First-principles data

[HSE06] alpha-Al2O3, Ca dopant on an Al site complexed with a Zr dopant on an Al site (CaAl–ZrAl), q = +2, S = 1, approximate C1 symmetry: sum of Al atomic spin populations = -0.03 electrons, sum of Ca atomic spin populations = 0.03 electrons, sum of O atomic spin populations = 2.00 electrons, sum of Zr atomic spin populations = 0.00 electrons